Within DFT-HSE06, the Cu8GaAl2 (100) surface in P-1 (3.5 Å thick film) (remark: doubtful: it includes the strain energy of another functional's geometry) is found to have a surface energy of 1.53 J/m^2. LaScO3 in R-3c was studied in DFT-HSE06, where its enthalpy of formation equals -3.71 eV per atom. AgScInAl in Pmmm was studied in DFT-PBEsol, where its D(E) averaged from about 0.4 eV below to about 0.4 eV above EF equals 0.523 states/eV per atom. Within OFR2, HfPt5Al in P4/mmm is found to have a D(E) averaged from about 0.4 eV below to about 0.4 eV above EF of 0.352 states/eV per atom.